First-principles data

- clean (001)-oriented monoclinic HfO2 surface, surface Hf atom (bonded to 6 O, and to F of the adsorbate; 1.1 Å below the adsorbate-free surface's top heavy atom) beside intact adsorbed SiF4, coverage 0.95 per nm²: r2SCAN ΔSCF on r2SCAN+rVV10 geometries (remark: its lab check passed, but had no case like this; the surface is metastable, as it has a lower form; its calibration, in a metal, may not carry over; at best metastable, as a reacted form is lower; a bond of the surface opens; less sure for a transition metal in a compound) core-level Hf 4f7/2 binding energy (from the vacuum level of the adsorbate-free surface, calibrated to one measured line) 22.40 eV
- layered hexagonal (held flat) GaN with Be on 8.33% of the cation sites and Ti on 8.33% of the cation sites, stress-free, one quasi-random Ga40Be4Ti4N48 cell: HSE06 on r2SCAN+rVV10 geometries (remark: this method missed its lab check) computed band gap (counting any defect levels) 2.79 eV
- (0001) face of low quartz (α-SiO2), terminated by geminal silanols at 9.7 per nm², In atom (in C2H6In; bonded to 2 C, and to 2 O of the surface) of the adsorbed product of the step O-H* + InMe3 → O-InMe2* + CH4, coverage 0.70 per nm²: HSE06 ΔSCF on r2SCAN+rVV10 geometries (remark: its lab check passed, but had no case like this; its calibration, in a metal, may not carry over; the product may have lower forms) core-level In 3d5/2 binding energy (from the vacuum level of the adsorbate-free surface, calibrated to one measured line) 450.54 eV
- ScAl7N8 in Cm, Er on Sc's site, an ordered alloy, with the pure elements as reservoirs: rev-vdW-DF2 with HSE06 band edges (remark: the guest's 4f shell is frozen; not checked against measurements) formation energy with Fermi level in mid gap 1.42 eV, most stable charge with Fermi level in mid gap 0.00 e
- SiC in P63mc, In on Si's site at the threading edge (a-type) dislocation, 4H polytype, Burgers vector 1/3⟨11-20⟩, line along [0001], glide plane (1-100), lowest core structure found, one defect per 10.1 Å of line: r2SCAN (remark: not checked against measurements) transition level above the bulk valence band (0/-1, at the core) 1.02 eV, transition level above the bulk valence band (0/-1, in the bulk) 0.19 eV
- reaction MoH2Cp2(g) + 2 SiH3CH3(g) → MoSi2(s) + 12/5 CpH(g) + 24/5 H2(g): rev-vdW-DF2 (remark: this method missed its lab check, putting depositions too far uphill) electronic reaction energy 0.31 eV, reaction free energy with each gas at 1 bar (200 °C) -2.35 eV, reaction free energy with each gas at 1 bar (300 °C) -2.83 eV, reaction free energy with each gas at 1 bar (400 °C) -3.31 eV
- uncovered (110) surface of TiO2 in the rutile structure, ligand transfer O* + COF2 → O-COF* + F*, which hands F to a top Ti atom (originally bonded to 5 O), 1.15 nm² cell: RPBE//r2SCAN+rVV10 (remark: not checked against measurements; sensitive to the slab's thickness) activation barrier (from the adsorbed state) 0.93 eV, transition-state energy (relative to the separated reactants) 0.93 eV, reverse barrier 2.21 eV
- bare Mo(110) surface, one impact of a neutral 25 eV Xe atom, incident along the normal, on a line that passes 0.87 Å from Mo at the top and 0.84 Å from Mo 2.1 Å below the top, slab at 0 K: r2SCAN molecular dynamics (remark: not checked against measurements; one trajectory, not a mean) number of the slab's bonds left broken 0.00
- tetragonal SrTiO3 in I4/mcm, Ni on Ti's site, net spin 0 μB at charge 0 and 1 μB at charge -1: r2SCAN (remark: one charge is never the lowest (negative U); depends on the cell's size; may include a distortion of the host itself; such values missed their lab check) relaxation energy (charge 0, from the geometry of charge -1) 0.91 eV, Huang Rhys factor (charge 0, from the geometry of charge -1) 19, effective phonon energy (charge 0, along the 0/-1 configuration coordinate) 39 meV, relaxation energy (charge -1, from the geometry of charge 0) 1.03 eV, Huang Rhys factor (charge -1, from the geometry of charge 0) 20, effective phonon energy (charge -1, along the 0/-1 configuration coordinate) 44 meV
- amorphous ternary oxide containing gallium and zinc in a mole ratio of 2 to 1, Ga atom (bonded to 4 O; 2.84 Å from the defect) at an O vacancy (charge +2; the missing O was bonded to 3 Ga; nearest metals Ga at 2.1 Å, Ga at 2.1 Å, Ga at 2.6 Å, Ga at 2.8 Å and Zn at 2.9 Å): LAK on r2SCAN geometries (remark: such values missed their lab check; a learned potential made the glass) quadrupole coupling C_Q of ⁷¹Ga -18.5 MHz
- reaction Ni(Me-amd)2* → Ni(CH3NC(CH3)NCH2)(Me-amd)* + H* on Al/Ni-terminated NiAl(110) precovered with 2.4 Me-amd per nm², 1.64 nm² cell, Me-amd: N,N'-dimethylacetamidinate: harmonic transition-state theory on RPBE//rev-vdW-DF2 (remark: any barrier to entering the layer is left out; may be too fast, as any rise to the separated fragments isn't counted) log10 of the reaction probability per collision from the gas (300 °C, if the layer doesn't block it) -52.8
- adsorbed Ag monomer at a type-B step (triangular microfacet) on Hf(0001): PBEsol (remark: the same calculation in r2SCAN+rVV10 missed its lab check on metal adatoms) adsorption energy at the step's foot, from the free atom (negative if bound) -3.626 eV
- hydroxylated rutile SnO2(110), with 4.7 terminal OH and 4.7 bridging OH per nm², ordered monolayer of the silanetriol C10H7F17O3Si (O-H* + R-Si(OH)3 → O-Si(OH)2R* + H2O, R = 1H,1H,2H,2H-perfluorodecyl), 2.33 molecules per nm², 1 per cell: r2SCAN+rVV10 on rev-vdW-DF2 geometries (remark: this kind of calculation missed its lab check; sensitive to the slab's thickness; such changes were mostly too negative; the silanes aren't cross-linked) change in work function on coating (the step in the vacuum level, with no band bending) 1.41 eV
- gaseous Cu(nacnac)(NH3), name: ammine(N,N'-dimethyl-2,4-pentanediiminato)copper: binary-encounter-Bethe (BEB) theory on G0W0 levels//ωB97X-D3(BJ) (remark: not checked against measurements) peak total electron-impact ionization cross section 33.9 Å², electron energy at the peak of the ionization cross section 78 eV
- the aqueous cleavage of the Sn-O bond of Sn(OH)3-OSn(OH)3 (a cluster model of SnO2) by two HF, 3 further explicit waters, etchant at 1 mol/L, its parts already together, a path on which the metal first binds the new group: ωB97M-V/SMD//B3LYP-D4 (remark: this method missed its lab check; includes the metal's uptake of water; the metal may hold too few waters; forms with a further bridge, which can be much lower, were left out) Gibbs energy of the second transition state relative to the separated reactants (Sn-F forms and H transfer, 25 °C) -102.9 kJ/mol
- O vacancy with added H and OH near the interface of SiO2 on Si(001) (model 2), 0.8 Å into the Si from interface 1: HISS (remark: one site in one model; a lower structure may be missing; not checked against measurements) binding energy (positive if bound) relative to a free H atom and a free OH radical (charge 0 before and after) 6.14 eV, binding energy (positive if bound) relative to a free H atom and a free OH radical (Fermi level at the VBM of Si) 6.14 eV, binding energy (positive if bound) relative to a free H atom and a free OH radical (Fermi level at mid-gap of Si) 6.14 eV, binding energy (positive if bound) relative to a free H atom and a free OH radical (Fermi level at the CBM of Si) 6.14 eV
- B2Ta in No. 191, vacancy-mediated titanium diffusion, on Ta's site, paired with a vacancy of Ta: PBEsol on r2SCAN geometries (remark: the same calculation in r2SCAN missed its lab check) activation energy of diffusion at a fixed vacancy concentration 6.55 eV
- (0001)-oriented α-Al2O3 with its surface hydroxylated to 15.3 bridging OH per nm², Cl atom (in Cl3Ta; bonded to Ta) of the adsorbed product of the step O-H* + O-TaCl4* → (O)2TaCl3* + HCl (earlier: TaCl5 binds at O-H and loses Cl as HCl), coverage 0.73 per nm²: PBEsol ΔSCF on r2SCAN+rVV10 geometries (remark: not checked against measurements; the product may have lower forms) core-level Cl 2p3/2 binding-energy shift (relative to Cl bonded to Ta in gaseous TaCl5, a mean over 5 such atoms) -2.74 eV
- MgZn7Se8 in F-43m, Ni on Mg's site, an ordered alloy: DD-RSH-CAM distance from the Ni atom to its nearest neighbour, Se (charge 0) 2.46 Å, displacement of the Ni atom from the lattice site (charge 0) 0.08 Å
- reaction Ti(CH3CH(CH3)O)* → Ti(CH3CH(CH2)O)* + H* on Si/Ti-terminated Ti5Si3(0001): rev-vdW-DF2 (remark: this method missed its lab check; the program warned about an electronic state) activation barrier from the adsorbed reactant 0.62 eV
- F interstitial at the coincidence-site-lattice interface between Al3Sc(111) and N-terminated TaN(0001) with the WC structure, one solute atom per 0.87 nm², matched at 1:4 surface cells, rotated by 0°, TaN strained by -1.6% and -1.6%: PBEsol (remark: the same calculation in r2SCAN missed its lab check; an idealized interface, with no sites tried inside the TaN; the fracture surfaces are metastable; the conductor would break within itself first) Rice-Wang change in the work of separation per solute atom (negative if embrittling) (solute on the TaN fracture surface) -2.38 eV
- the reaction Hf(HCl)(NH2)Cl* → Hf(NH2)Cl* + HCl* on Hf/N-terminated HfN(100): rev-vdW-DF2 (remark: freeing the products takes more than this barrier; a reactant or product has no intact minimum; further bonds break past the saddle) Hf-Cl distance in the transition state (breaking bond) 3.77 Å, magnitude of the transition state's imaginary frequency (rigid slab) 27 cm-1, net Bader charge on the adsorbate in the transition state -0.31 e, zero-point correction to the forward barrier -0.01 eV
- ordered In0.125Al0.875N in No. 8, Si(i), an ordered alloy: HSE06 (remark: a lower state may be missing; the host's gap may be too narrow; this method missed its lab check) transition level above valence band (+2/0) 3.31 eV, transition level below conduction band (+2/0) 1.23 eV
- O diffusion along the coincidence interface of Rh(111) with β-Si3N4(0001), matched at 25:3 surface cells, rotated by 30°, Si3N4 strained by 2% and 2%: r2SCAN (remark: this method missed its lab check; an idealized interface; metastable, as the host can rebuild around the defect) energy of the interstitial O above the most stable state of O there 0.23 eV
- Al2SiO5 (amorphous), reaction Al-O + HCl → Al-Cl + H-O of one molecule with one Al-O bond, at one 1.81 Å bond picked as typical, with the attacked Al bonded to 4 O, and the leaving O to 1 Si and 2 Al at angles of 112° and 122° to the bond, in the product: r2SCAN+rVV10 (remark: a learned potential made the glass; other bonds change too) distance from the attacked Al to the leaving O 2.78 Å, distance from the attacked Al to the molecule's Cl 2.34 Å, distance from the molecule's Cl to the transferred H 2.30 Å, distance from the leaving O to the transferred H 0.99 Å
- wurtzite GaN, In(Ga)-v(N) complex, charge +2, spin 1/2, about Cs symmetry, nucleus: Ga with 4 N at 1.94 to 1.95 Å, 3.29 Å from the atom with the most spin, mean of 2 alike: HSE06 (remark: the sign means little, as η is near 1) quadrupole coupling eQVzz/h of ⁶⁹Ga 5.34 MHz, field-gradient asymmetry η 0.96
- gaseous RuO3, name: ruthenium trioxide: B2GP-PLYP-D3(BJ)//ωB97X-D3(BJ) (remark: not checked against measurements; spin-contaminated; this method's vertical and adiabatic electronic energies are in an impossible order, so at least one is poor) adiabatic electron affinity 2.44 eV
- Sc2O3 (amorphous), one He atom, at one cell's bottleneck, in a ring of 3 Sc and 3 O atoms, centred 1.82 Å from the nearest atom of the undisturbed glass, closest contact He to Sc 1.92 Å, at the transition state: r2SCAN+rVV10 (remark: a learned potential made the glass) Bader charge of He -0.04 e, largest displacement of an atom of the glass 0.19 Å, strain energy of the glass 0.27 eV
- short-circuited HfN(111)/wz-ZnO(0001)/HfN(111) heterostructure with each electrode terminated by its N plane, 8 cation planes thick, rock-salt HfN strained to fit the film, abrupt single-domain model, planes counted from the interface that the polarization points away from: r2SCAN+rVV10 (remark: not checked against measurements; an electrode reconstructed) mean cation Bader charge in cation plane 1 1.23 e, mean cation Bader charge in cation plane 2 1.24 e, mean cation Bader charge in cation plane 3 1.26 e, mean cation Bader charge in cation plane 4 1.26 e, mean cation Bader charge in cation plane 5 1.26 e, mean cation Bader charge in cation plane 6 1.27 e
- the aqueous oxidation of the Ge-Ge bond of GeH2(GeH3)-GeH3 (a cluster model of germanium) by HO2⁻, no further explicit waters, etchant at 1 mol/L, one-step oxidation: ωB97M-V/C-PCM//B3LYP-D4 (remark: this method missed its lab check; with so few waters the barrier may be far off; ωB97M-V's barriers for Ge and SiGe are far above those from measured etch rates) Gibbs energy barrier at 25 °C (largest rise from the reactants or any minimum reached first) 55.2 kJ/mol, log10 of the Eyring rate per bond in s⁻¹ (25 °C, 1 mol/L of etchant) 3.1
- pristine GaAs (110) facet, S atom (in SH; bonded to H, and to Ga of the surface) of the adsorbed product of the step H2S → SH* + H* (H2S dissociates at a bond to H), coverage 0.74 per nm²: PBEsol ΔSCF on r2SCAN+rVV10 geometries (remark: its lab check passed, but had no case like this; the product may have lower forms) core-level S 2p3/2 binding energy (from the vacuum level of the adsorbate-free surface, calibrated to one measured line) 166.38 eV
- a-In-Sn-Zn-O (In:Sn:Zn = 3:1:2) containing an H_i defect, 145-atom sample no. 3: r2SCAN (remark: a learned potential made the glass; not checked against measurements; the RPA puts such levels lower in energy; the trap may ionise in a larger cell) transition level below conduction band (+1/-1, between each charge's most stable site) -1.03 eV